First-principles data

formula  symmetry  system  theory  result
Rh$_3$Nb  Pm$\bar{3}$m  -  TM  near-Fermi-level density of states (DOS, window half-width ≈ 0.4 eV) 0.613 states/eV per atom
MgNi4Zn  F-43m  Ag substituting for Zn, 1 in 4  r2SCAN  near-Fermi-level density of states (DOS, window half-width ≈ 0.4 eV) 0.894 states/eV per atom
Sn$_2$AlZr$_5$  C2/c  neutral point defect v$_\text{Al}$, 32-atom simulation cell  SG4  near-Fermi-level density of states (DOS, window half-width ≈ 0.4 eV) 1.096 states/eV per atom
CuAu-type IrNb  -  point defect Al$_\text{Nb}$, 12.5% Al substitution  r2SCAN+SOC  near-Fermi-level density of states (DOS, window half-width ≈ 0.4 eV) 0.520 states/eV per atom
Al$_8$CuPtRh$_2$  C222  -  HISS  near-Fermi-level density of states (DOS, window half-width ≈ 0.4 eV) 0.307 states/eV per atom
Au$_3$Ca$_4$Sb  I4/mmm  neutral point defect v$_\text{Ca}$, 32-atom simulation cell  rev-vdW-DF2  near-Fermi-level density of states (DOS, window half-width ≈ 0.4 eV) 0.404 states/eV per atom
ReWSe$_4$  -  2D slab  r2SCAN  near-Fermi-level density of states (DOS, window half-width ≈ 0.4 eV) 0.374 states/eV per atom
Ta2MoGe2Si4  C2  neutral Si vacancy (next to 2 Ge, 3 Mo, 3 Si and 2 Ta), 27-atom cell  LAK  near-Fermi-level density of states (DOS, window half-width ≈ 0.4 eV) 0.304 states/eV per atom
InTi$_2$  I4/mmm  point defect Zr$_\text{Ti}$, substitution level 1/18  AM05  near-Fermi-level density of states (DOS, window half-width ≈ 0.4 eV) 1.016 states/eV per atom
AlIn$_2$Sc$_3$  P4/mmm  neutral point defect Sc$_\text{In}$, 24-atom simulation cell  PBEsol  near-Fermi-level density of states (DOS, window half-width ≈ 0.4 eV) 0.875 states/eV per atom
AlPt$_5$Si  P4/mmm  point defect Ga$_\text{Al}$, substitution level 1/4  r2SCAN+SOC  near-Fermi-level density of states (DOS, window half-width ≈ 0.4 eV) 0.434 states/eV per atom
BiAg$_2$Pd$_5$  C2/m  neutral point defect Bi$_\text{Ag}$, 32-atom simulation cell  PBEsol  near-Fermi-level density of states (DOS, window half-width ≈ 0.4 eV) 0.449 states/eV per atom
TaSc$_8$SbS$_4$  Amm2  -  vdW-DF-cx  near-Fermi-level density of states (DOS, window half-width ≈ 0.4 eV) 0.768 states/eV per atom
Pt$_7$Rh$_4$Ru  P$\bar{3}$m1  -  PBEsol  near-Fermi-level density of states (DOS, window half-width ≈ 0.4 eV) 1.491 states/eV per atom
FeW$_2$B$_2$  P4/mbm  -  MS-PBEl  near-Fermi-level density of states (DOS, window half-width ≈ 0.4 eV) 0.407 states/eV per atom; spin polarisation in the vicinity of the Fermi level -12.60 %; max. atomic spin moment m$_s$ 1.723 μB
MoWTaP$_3$  P$\bar{6}$m2  point defect Ag$_\text{Mo}$, substitution level 1/6  r2SCAN+rVV10  near-Fermi-level density of states (DOS, window half-width ≈ 0.4 eV) 0.387 states/eV per atom
K2TaSnO6  Fm-3m  In substituting for Sn, 1 in 4  r2SCAN  near-Fermi-level density of states (DOS, window half-width ≈ 0.4 eV) 0.602 states/eV per atom
NiCo$_3$Fe$_3$  P1  point defect Ga$_\text{Co}$ (next to 4 Co, 6 Fe and 4 Ni), substitution level 1/12  PBEsol  near-Fermi-level density of states (DOS, window half-width ≈ 0.4 eV) 0.975 states/eV per atom; spin polarisation in the vicinity of the Fermi level -53.32 %; net μ$_{spin}$ per cell 51.19 μB; max. atomic spin moment m$_s$ 2.619 μB
In$_4$Pd$_2$Rh  I4/mmm  neutral point defect Pd$_\text{Rh}$, 28-atom simulation cell  vdW-DF3-opt2  near-Fermi-level density of states (DOS, window half-width ≈ 0.4 eV) 0.465 states/eV per atom
Ca6MoO8  Fm-3m  neutral Mo interstitial, 30-atom cell  GAM  near-Fermi-level density of states (DOS, window half-width ≈ 0.4 eV) 0.074 states/eV per atom; spin polarisation in the vicinity of the Fermi level 18.97 %; net μ$_{spin}$ per cell 3.983 μB; max. atomic spin moment m$_s$ 2.410 μB
A15 Mo3Al  Pm-3n  In substituting for Al, 1 in 8  r2SCAN+D3(BJ)  near-Fermi-level density of states (DOS, window half-width ≈ 0.4 eV) 0.426 states/eV per atom
Al$_8$Ti$_{24}$C$_{15}$P  P3m1  -  LDA  near-Fermi-level density of states (DOS, window half-width ≈ 0.4 eV) 0.344 states/eV per atom
MnAl2  Fddd  -  r2SCAN  near-Fermi-level density of states (DOS, window half-width ≈ 0.4 eV) 0.603 states/eV per atom; spin polarisation in the vicinity of the Fermi level -43.76 %; max. atomic spin moment m$_s$ 2.747 μB
ZnSrBa$_2$  P4/mmm  neutral point defect Sr$_\text{Ba}$, 32-atom simulation cell  PBEsol  near-Fermi-level density of states (DOS, window half-width ≈ 0.4 eV) 1.111 states/eV per atom